Simulation summary

rhombohedral Sc2AsS (10-14) surface (space group R-3m, #166), Sc2AsS-terminated, with Sc2AsS beneath by r²SCAN => surface energy 0.66 J/m2
monoclinic As5Te7I (10-1) surface (space group Cm, #8), I-terminated, with Te beneath, from the bulk band edges by HSE => electron affinity 4.34 eV
monoclinic CdP4 (space group P21/c, #14), Ge_P, site 4e at 0.4 0.6 0.1 by r2SCAN with HSE06 band edges => transition level above valence band (0/-1) 0.01 eV, transition level below conduction band (0/-1) 1.02 eV
Ag3SbO4 (space group P4122), (100) surface, ending in Ag over Ag and Sb, from the bulk band edges by HSE => ionization energy 6.35 eV
rhombohedral HfS2 (space group R-3m, #166), P_S, site 6c at 0 0 0.38 by HSE => transition level above valence band (+3/-1) 0.88 eV, transition level below conduction band (+3/-1) 0.94 eV
hexagonal Ni2SbTe2 (space group P63/mmc, #194), V_Sb^0, Sb-rich by r2SCAN+rVV10 => defect formation energy 2.45 eV
Y6ZrO12 (space group R-3), (21-31) surface, ending in 3 O over O by r²SCAN => filled surface states above valence top 0.19 eV, tensile surface stress averaged over directions 0.9 N/m
SiC, Ga–vacancy pair moving on the Si sublattice, 4H, 1- charge state, unpaired electrons: 2 by RPA+ on HSE06's orbitals (remark: The program warned of gap_may_close and lost_moment; this method missed its lab check) => migration barrier (within the (0 0 1) plane) 5.50 eV
rhombohedral SrGa2Sb2O7 (0001) surface (space group R32, #155), terminated by half a plane of Sr, with 3 O beneath, from the bulk band edges by r²SCAN => electron affinity 1.11 eV
monoclinic Rb2SbB3O8 (space group P21/c, #14), small electron polaron by r²SCAN => trapping energy 1.15 eV, level below conduction band 3.08 eV, distortion energy 1.93 eV, hopping barrier 0.60 eV
orthorhombic Ba2Si (space group Pnma, #62), P_Si by r2SCAN with HSE06 band edges (remark: further charges may be stable) => transition level above valence band (+1/0) 0.30 eV, transition level below conduction band (+1/0) 0.00 eV
orthorhombic SrAl2S4 (space group Fddd, #70), H_i by DD-RSH-CAM => transition level above valence band (+1/-1) 3.04 eV, transition level below conduction band (+1/-1) 2.68 eV
sulvanite-type Cu3VTe4, Vac_V, in the growth that favours it most by r2SCAN+rVV10 with HSE06 band edges (remark: further charges may be stable) => formation energy with Fermi level in mid gap 1.57 eV
CoIrAl9 (space group P21/c, #14), chemically disordered alloy by r²SCAN => mean nearest neighbour distances (Co–Al) 2.45 Å, mean nearest neighbour distances (Ir–Al) 2.54 Å
beta-Li3TaO4 (space group C2/c, #15), V_O, site 8f at 0.2 0.12 0.37 by DD-RSH-CAM (remark: further charges may be stable) => transition level above valence band (+2/+1) 5.05 eV, transition level below conduction band (+2/+1) 2.90 eV, transition level above valence band (+1/0) 5.76 eV, transition level below conduction band (+1/0) 2.18 eV, transition level above valence band (0/-1) 6.45 eV, transition level below conduction band (0/-1) 1.50 eV
NixZn1−xPt (x = 0.75) (space group P4/mmm, #123), chemically disordered alloy by r²SCAN => energy of formation -0.25 eV/atom
BaPt2P (space group I41/amd), (116) surface, ending in BaPtP over Pt and, on the other side, ending in Pt over BaPtP by r2SCAN+rVV10 => mean surface energy 1.02 J/m², mean tensile surface stress averaged over directions 1.1 N/m
orthorhombic CuGeO3, V_O^0, site 4j at 0.08 0.5 0.22, O-rich by r2SCAN+rVV10 => unrelaxed formation energy 4.09 eV, change of net moment 0.0 μB
orthorhombic Ta2Pd3Se8 (space group Pbam, #55), Ti_Ta, in the growth that favours it most by r2SCAN with HSE06 band edges => formation energy with Fermi level in mid gap 0.29 eV
Y3AlN (space group Pm-3m), (111) surface, ending in N over Y3Al by r²SCAN => work function 4.20 eV
monoclinic ScO2 (space group C2/m, #12), C_O, site 4i at 0.4 0 0.55 by HSE => transition level above valence band (+2/+1) 0.98 eV, transition level below conduction band (+2/+1) 4.34 eV
m-HfO2, (Li_i + In_Hf) complex by HSE => transition level above valence band (+1/0) 0.31 eV, transition level below conduction band (+1/0) 5.38 eV
(GaxLu1−x)2O3 (x = 0.9375) (space group C2/m, #12), chemically disordered alloy by r²SCAN => energy of formation -2.17 eV/atom
monoclinic NaY(IO3)4 (space group Cc, #9) by r2SCAN+rVV10 => exfoliation energy 58.4 meV/Å², exfoliation energy 56 meV/atom, layer step in vacuum level 0.17 eV